First-principles data

TiNb3CN3 (P4/mmm), -2% biaxial strain in the (001) plane; r²SCAN (remark: doubtful: the k-mesh, or the interpolation on it, may be too coarse); N(E) within ~0.2 eV of E$_F$: 0.418 states/eV per atom
HgGeO3 (R32, No. 155); GGA-PBE (remark: doubtful); N(E) within ~0.2 eV of E$_F$: 0.034 states/eV per atom
MnFe3Co2Ni2 (Fmmm), +2% biaxial strain in the (001) plane, other dimensions held; LDA; N(E) within ~0.2 eV of E$_F$: 1.150 states/eV per atom; spin polarisation near the Fermi level: -66.50 %; highest spin magnetic moment among all atomic sites: 3.116 μ_B
WC-type niobium mononitride; PW91+SOC; N(E) within ~0.2 eV of E$_F$: 0.117 states/eV per atom